Calculated properties

PET-MAD-S 1.6 (machine-learned potential) gives orthorhombic GaIn5Sb6 (space group C222) a lowest ω_opt(Γ) (< 0 if imaginary) of 44.24 1/cm.